Computed values

When the W monovacancy in 4% biaxially tensile-strained freestanding single-layer 2H-WSe2 is calculated with rev-vdW-DF2 (remark: such values missed their lab check), the E(+/0) - E_VBM is -0.22 eV, the E_CBM - E(+/0) is 1.31 eV, the (+1/0) charge transition level relative to the vacuum level is -5.64 eV, the E(0/-) - E_VBM is 0.82 eV, the E_CBM - E(0/-) is 0.27 eV and the (0/-1) charge transition level relative to the vacuum level is -4.60 eV.

We ran DD-r2SCAN on Al on C's site next to interstitial H in C (Fd-3m) (in its lowest form at each charge) (remark: the pair may not be bound) and found that its E(-/2-) - E_VBM is 5.13 eV, its pressure coefficient of the energy separation from the VBM up to the (-1/-2) level is 4 meV/GPa and its linear pressure coefficient of E_CBM − ε(-1/-2) is 1 meV/GPa.

We ran r2SCAN+rVV10 with spin–orbit coupling on Zr_Mo with an adjacent Se vacancy in freestanding single-layer 2H-MoSe2 (remark: its spin or shape changed in this method; such values missed their lab check) and found that its E(0/-) - E_VBM is 0.52 eV, its E_CBM - E(0/-) is 0.94 eV, its (0/-1) charge transition level relative to the vacuum level is -4.96 eV, its E(-/2-) - E_VBM is 1.30 eV, its E_CBM - E(-/2-) is 0.16 eV and its (-1/-2) charge transition level relative to the vacuum level is -4.18 eV.

When interstitial Te inside the layer in free-standing monolayer 2H-WTe2 is calculated with r2SCAN+rVV10 (remark: such values missed their lab check), the E(2+/+) - E_VBM is -0.27 eV, the E_CBM - E(2+/+) is 1.45 eV and the (+2/+1) charge transition level relative to the vacuum level is -5.15 eV.

We ran dielectric-dependent range-separated hybrid r2SCAN on an adatom of Na on free-standing monolayer 1T-PtSe2 (remark: depends on the cell's size; such values missed their lab check) and found that its E(+/0) - E_VBM is 1.66 eV, its E_CBM - E(+/0) is 0.82 eV and its (+1/0) charge transition level relative to the vacuum level is -4.79 eV.

When B on N's site in wurtzite GaN (P63mc) is calculated with r2SCAN with HSE06 band edges (remark: the host's gap may be too narrow), the E(0/-) - E_VBM is 1.79 eV, the E_CBM - E(0/-) is 1.42 eV, the E(-/2-) - E_VBM is 2.50 eV and the E_CBM - E(-/2-) is 0.72 eV.

When a titanium–fluorine defect pair (TiHf–FO) in baddeleyite-type HfO2 (ground-state configuration in each charge state) is calculated with DD-r2SCAN (remark: its two charges lie on unlike sites or axes; not checked against measurements), the E(+/0) - E_VBM is 3.63 eV, the pressure coefficient of the energy separation from the VBM up to the (+1/0) level is 26 meV/GPa and the linear pressure coefficient of E_CBM − ε(+1/0) is -18 meV/GPa.

When interstitial Na in zinc-blende GaSb (F-43m) is calculated with r2SCAN+rVV10 with HSE06 band edges + a hydrogenic model with r2SCAN's band mass (remark: an unsure finite-size correction; a lower state may be missing; spin-orbit coupling matters here, and is left out), the E(+/0) - E_VBM is 0.88 eV and the E_CBM - E(+/0) is 0.00 eV.

We ran DD-RSH-CAM on a hydrogen dopant on a tellurium site (HTe) in ZnTe (F-43m, no. 216) (remark: spin-orbit coupling matters here, and is left out; this method missed its lab check) and found that its E(+/-) - E_VBM is 1.63 eV, its E_CBM - E(+/-) is 1.17 eV, its E(-/2-) - E_VBM is 2.33 eV and its E_CBM - E(-/2-) is 0.47 eV.

We ran rev-vdW-DF2 on Sb on Sn's site in free-standing monolayer SnO (remark: such values missed their lab check) and found that its E(-/2-) - E_VBM is 3.13 eV, its E_CBM - E(-/2-) is -0.08 eV, its (-1/-2) charge transition level relative to the vacuum level is -2.45 eV, its E(+/-) - E_VBM is 2.07 eV, its E_CBM - E(+/-) is 0.98 eV and its (+1/-1) charge transition level relative to the vacuum level is -3.51 eV.

When a phosphorus dopant on an oxygen site (PO) in alpha-quartz SiO2 (total spin moment of 1 μB in the 0 charge state and 0 μB in the -1 charge state) is calculated with r2SCAN (remark: this method missed its lab check), the E(0/-) - E_VBM is 4.06 eV and the E_CBM - E(0/-) is 2.54 eV.

We ran HSE06 on Li on Zn's site next to W on In's site in InGaZnO4 (P2/m) (with its cations ordered, in its lowest form at each charge) (remark: its two charges lie on unlike sites or axes; not checked against measurements) and found that its E(2+/+) - E_VBM is 2.36 eV, its pressure coefficient of the energy separation from the VBM up to the (+2/+1) level is -45 meV/GPa and its linear pressure coefficient of E_CBM − ε(+2/+1) is 68 meV/GPa.

We ran HSE06 on an oxygen–oxygen defect pair (O_{i}–O_{i}) in beta-Si3N4 (ground-state configuration in each charge state) (remark: not checked against measurements) and found that its E(0/-) - E_VBM is 1.95 eV, its pressure coefficient of the energy separation from the VBM up to the (0/-1) level is -7 meV/GPa and its linear pressure coefficient of E_CBM − ε(0/-1) is 20 meV/GPa.

When an interstitial fluorine atom (F_{i}) in YAl3N4 (Cm, no. 8) (chemically ordered alloy) is calculated with r2SCAN with HSE06 band edges (remark: a lower state may be missing; the guest may have taken a host atom's site; the host's gap may be too narrow), the E(2+/+) - E_VBM is 1.02 eV, the E_CBM - E(2+/+) is 2.69 eV, the E(+/-) - E_VBM is 1.77 eV and the E_CBM - E(+/-) is 1.94 eV.

When a carbon dopant on a molybdenum site (CMo) in 2H-MoS2 is calculated with r2SCAN+rVV10 with HSE06 band edges, the E(0/-) - E_VBM is 0.59 eV and the E_CBM - E(0/-) is 0.89 eV.

When a chromium dopant on an aluminum site (CrAl) in In3AlAs4 (P-43m, no. 215) (chemically ordered alloy) is calculated with DD-RSH-CAM (remark: spin-orbit coupling matters here, and is left out; less sure for a partly filled d or f shell; this method missed its lab check), the E(0/-) - E_VBM is 0.38 eV and the E_CBM - E(0/-) is 0.78 eV.